Calculated properties

When the recoil ejection of O from the surface of initially bare TiN(100), then modified (N replaced by 2 O: 11.2 per nm²) (kick along the outward normal to the O atom, which has 2 O-Ti bonds to the surface and lies 0.08 Å below the highest atom, 0.71 nm² cell at 0 K, one trajectory after a recoil of 11.31 eV) is calculated with r²SCAN molecular dynamics, the oxygen height increase Δh at 56.5 fs is 3.56 Å and the oxygen height increase Δh at 72.25 fs is 4.06 Å.